At the r2SCAN level, Ti₆SiAs (Pm3̄) shows a formation energy of -0.52 eV/atom.